Simulation summary

Calculations on Y$_{3}$BiO$_{7}$ (#63) with r2SCAN meta-GGA yield a lattice parameter along the a axis of 7.518 Å, a length of lattice vector b of 10.64 Å, a unit-cell parameter c of 7.605 Å, a ρ of 6.418 g/cm^3, an average nearest-neighbour interatomic distance of 2.160 Å and a mean interatomic distance between yttrium and its 7 nearest neighbouring atoms of 2.376 Å.
Calculations on Rb$_{2}$InBiBr$_{5}$Cl (#1) with CAM-B3LYP yield a maximum zone-centre vibrational frequency of the computational cell of 186.7 cm-1 and a mixing enthalpy with respect to R3 Rb$_{2}$InBiCl$_{6}$ and R3 Rb$_{2}$InBiBr$_{6}$ of 0.195 meV atom⁻¹.
Calculations on Ga$_{3}$P$_{2}$As (#21) (cell parameters taken from In$_{3}$P$_{2}$As) with r2SCAN+SOC yield a computed band gap of 0.0 eV.
Calculations on SrCaSSe (#160) with HSE06 hybrid DFT yield a computed smallest direct gap of 3.869 eV.
With r2SCAN meta-GGA, we obtain for Mg$_{2}$LuAg (#216) a cell volume per atom of 21 Å³ per atom.
Calculations on TlSnGaF6 (P3) with r2SCAN+rVV10 yield a computed band gap of 4.7 eV.
Calculations on NaBiSeTe (#160) with revPBE0 yield a cell volume per atom of 30 Å³ per atom.
With vdW-DF-cx, we obtain for La$_{2}$Ir$_{2}$Au (#71) a computed band gap of 0.0 eV.
With PBEsol+DMFT, we obtain for MoMnIrNi (#47) a long-time d-shell moment in the paramagnet (maximum over sites) of 1.807 μB, a maximum equal-time d-shell moment of 2.635 μB and a quasiparticle mass enhancement 1/Z of 2.950.
With PET-OMat-S (machine-learned potential), we obtain for ZrNiAs (#194) an elastic modulus C$_{44}$ of 85.37 GPa, a VRH Poisson's ratio of 0.289, a speed of sound (longitudinal, polycrystalline) of 5.713 km s⁻¹, a polycrystalline transverse sound velocity of 3.111 km s⁻¹ and a Debye temperature from elastic constants of 408.7 K.
Calculations on barium metatitanate (#11) with DFT (PBEsol) yield a lowest ω$_{opt}$(Γ) (< 0 if imaginary) of 49.59 cm-1.
Calculations on Ca$_{2}$Ru$_{4}$Ge$_{2}$AsP (#38) with PET-MAD-S 1.6 (machine-learned potential) yield an E$_{form}$ of -0.7 eV per atom.